Simulation summary

formula & symmetry & method & remark & result & experimental value \\
\hline
Fe$_4$Co$_2$SnSi & P-4m2 & PBEsol & - & elastic constant C13 190.9 GPa; elastic constant C33 259.3 GPa; elastic constant C44 140.0 GPa; largest spin moment on one atom 2.759 μB; Poisson's ratio (Hill average) 0.325 & - \\
MgCd$_3$Zn$_2$S$_6$ & P31m & PBEsol & - & elastic constant C13 45.80 GPa; elastic constant C33 111.9 GPa; elastic constant C44 18.49 GPa; Poisson's ratio (Hill average) 0.353; longitudinal speed of sound in a polycrystal 4.688 km/s; transverse speed of sound in a polycrystal 2.235 km/s & - \\
Ta2MoPd & P4/mmm & PBEsol & - & elastic constant C13 177.9 GPa; elastic constant C33 303.4 GPa; elastic constant C44 79.63 GPa; Poisson's ratio (Hill average) 0.352; longitudinal speed of sound in a polycrystal 4.803 km/s; transverse speed of sound in a polycrystal 2.293 km/s & - \\
CrMn$_2$Al & P4/mmm & PBEsol & - & elastic constant C13 156.8 GPa; elastic constant C33 331.2 GPa; elastic constant C44 114.9 GPa; largest spin moment on one atom 0.666 μB; Poisson's ratio (Hill average) 0.276 & - \\
Ni$_3$Co & P6$_3$/mmc & PBEsol & - & elastic constant C13 138.9 GPa; elastic constant C33 418.1 GPa; elastic constant C44 66.65 GPa; largest spin moment on one atom 1.757 μB; Poisson's ratio (Hill average) 0.326; longitudinal speed of sound in a polycrystal 6.167 km/s & Ni3Co (Fm-3m): ordered moment = 1.9 μB (for Co, neutron diffraction) \\
HfZrO & P3m1 & PBEsol & - & elastic constant C13 124.4 GPa; elastic constant C33 312.9 GPa; elastic constant C44 104.6 GPa; Poisson's ratio (Hill average) 0.270; longitudinal speed of sound in a polycrystal 5.545 km/s; transverse speed of sound in a polycrystal 3.112 km/s & - \\
CrCoNi2 & P4/mmm & PBEsol & doubtful & elastic constant C13 178.7 GPa; elastic constant C33 362.5 GPa; elastic constant C44 181.6 GPa; largest spin moment on one atom 1.754 μB; Poisson's ratio (Hill average) 0.259; longitudinal speed of sound in a polycrystal 6.705 km/s & - \\
BaRuV2O8 & P-3m1 & PBEsol & - & elastic constant C13 43.93 GPa; elastic constant C33 93.94 GPa; elastic constant C44 29.64 GPa; largest spin moment on one atom 1.084 μB; Poisson's ratio (Hill average) 0.331; longitudinal speed of sound in a polycrystal 5.189 km/s & - \\